1. clean (0001) facet of Ru, reaction C4H10O3P* + H2 → BuPO3H2 + H* at a full inhibitor layer of butylphosphonic acid (bound by BuPO3H2 → PC4H10O3* + ½ H2; 5.7 per nm²), 1.57 nm² cell, gas at 10 Pa: transition-state theory on rev-vdW-DF2//r2SCAN+rVV10 (remark: r2SCAN+rVV10 missed its lab check on layers' densities and losses) log10 of the reverse rate constant in s⁻¹ (250 °C) 11.8, log10 of the reaction probability per collision (250 °C) -9.8
2. amorphous Si3N4, surface groups: 4.3 NH2/nm² + 4.3 NH/nm², reaction N-H* + Ru(EtCp)(dmpd) → N-Ru(EtCp)* + Hdmpd (Ru(EtCp)(dmpd) = (2,4-dimethylpentadienyl)(ethylcyclopentadienyl)ruthenium) at a full inhibitor layer of butanal (bound by butanal → C4H8O*; 0.9 per nm²), 1.16 nm² cell, gas at 10 Pa: transition-state theory on optB88-vdW//r2SCAN+rVV10 (remark: not checked against measurements; from a constrained structure, not a true saddle; its edge-sharing tetrahedra may be unusually reactive; one patch of a glass that a learned potential made; the slab has a lower form; with estimated vibrations) log10 of the reverse rate constant in s⁻¹ (250 °C) 6.1, log10 of the reaction probability per collision (250 °C) -7.3